When MnSeTe (P21/c) (+2.4% uniaxial strain along [001], other dimensions held) is calculated with DFT-PBEsol, the density of electronic states g(E) within roughly 0.4 eV on either side of the Fermi level is 0.662 states/eV per atom, the spin polarisation in the vicinity of the Fermi level is 10.04 %, the largest on-site spin moment is 3.304 μB and the σ_uniaxial (tensile > 0) is 3.645 GPa.

When Pb4S3Se (R-3m) (at 3 GPa) is calculated with DFT-PBE, the calculated energy gap is 0.30 eV.

We ran MACE-MPA-0 (machine-learned potential) on Co3Cu3Sn2 (Pmm2) and found that its atomic volume is 13.5 A^3/atom.

We ran WC+SOC on AlSn (P3m1) and found that its calculated energy gap is 0.00 eV.

When Ba2TiSnO6 (P4/mmm) is calculated with SCAN (remark: doubtful: it includes the strain energy of another functional's geometry), the E_form is -2.97 eV atom⁻¹.

We ran DFT-r2SCAN on SnSiO4 (Pc) and found that its a is 5.237 angstrom, its b is 5.304 angstrom, its cell length c is 9.076 angstrom, its density ρ is 3.400 g cm⁻³, its mean NN distance is 1.677 angstrom and its interaxial angle β in the conventional cell is 125.2 deg.

When Ti2Ge (Fd-3m) is calculated with WC, the density of electronic states g(E) within roughly 0.4 eV on either side of the Fermi level is 0.969 states/eV per atom.

We ran SCAN on fcc iridium (Fm-3m) and found that its density of electronic states g(E) within roughly 0.2 eV on either side of the Fermi level is 0.767 states/eV per atom and its average Fermi velocity is 9.028 10⁵ m/s.